With r²SCAN ΔSCF on r²SCAN+rVV10 geometries, we obtain for an N atom (in C9H24HfN3; bonded to 2 C and Hf; one of 2 alike) of reacted Hf(NEtMe)4 (split into C9H24HfN3 (on Mo and O) and C3H8N (on Mo)) on O(2×1)/Mo(110) with threefold-hollow adsorption at θ_O = 0.5 (surface concentration Γ = 0.55 nm⁻²) (remark: not checked against measurements; other products may be lower) a core-level N 1s binding-energy shift (relative to N bonded to 2 C and Hf in gaseous Hf(NEtMe)4, after adding the adsorbate-free surface's work function) of 0.14 eV, an initial-state part of the N 1s shift (relative to N bonded to 2 C and Hf in gaseous Hf(NEtMe)4, after adding the adsorbate-free surface's work function) of 1.58 eV and a final-state (screening) part of the N 1s shift (relative to N bonded to 2 C and Hf in gaseous Hf(NEtMe)4, after adding the adsorbate-free surface's work function) of -1.44 eV.
With harmonic transition-state theory on optB88-vdW//rev-vdW-DF2, we obtain for Al–ligand bond cleavage on Al-terminated Ni2Al3(10-11) (Al(N(CH3)2)Cl* → AlCl* + N(CH3)2*) (remark: the same calculation in rev-vdW-DF2 missed its lab check on barriers) a log10 of the forward rate constant in s⁻¹ (200 °C) of 5.0, a log10 of the forward rate constant in s⁻¹ (300 °C) of 6.4, a log10 of the forward rate constant in s⁻¹ (400 °C) of 7.4 and a log10 of the backward rate constant in s⁻¹ (300 °C, per site at unit coverages) of 4.6.